Simulation summary

| Formula | Symmetry | Method | Remark | Total magnetic moment per atom [μB per atom] |
|---|---|---|---|---|
| Cu₁₆Fe₈SbSi₇Se₃₂ | C2, #5 | r²SCAN | the magnetic order is undecided | 0.02 |
| NaV₂O₄ | Pmmn, #59 | r²SCAN+U | the magnetic order is undecided | 0.43 |
| Mg₄NiRh | I422, #97 | r²SCAN+rVV10 | - | 0.00 |
| TaNbO4 | Cmmm | r²SCAN | - | 0.00 |
| Li₄Pd₃Ga | Immm, #71 | r²SCAN | - | 0.00 |
| Y₂RuZn₄ | P4/nmm, #129 | r²SCAN | - | 0.00 |
| Cu₂BeGeTe₄ | I-42m, #121 | HSE | - | 0.00 |
| NiGeTeO₆ | P4₂nm, #102 | r²SCAN+U | - | 0.00 |
| MnGa2S4 | I-4 | r²SCAN+rVV10 | - | 0.00 |
| Ga₃VO₇ | R3m, #160 | HSE | - | 0.00 |
| Hf₂GeSiO₈ | I-4, #82 | HSE | - | 0.00 |
| Ca₂₃SnGe₄O₃₂ | Amm2, #38 | HSE | - | 0.00 |
| Ga₃O₃N | R-3m, #166 | r²SCAN+rVV10 | - | 0.00 |
| Mg₂Ta₂O₇ | P2₁/c, #14 | r²SCAN | - | 0.00 |
| Y₂Ni₄Ga₃ | Cmce, #64 | r²SCAN | - | 0.00 |
| La₃GeCl₃ | I4₁32, #214 | r²SCAN+rVV10 | - | 0.00 |